Task: estimate the r2SCAN meta-GGA result for Ta2Nb2Pt in Cm.
Answer: average distance from Nb to its 14 nearest neighbors 3.006 angstrom and average distance from Ta to its 14 nearest neighbors 3.008 angstrom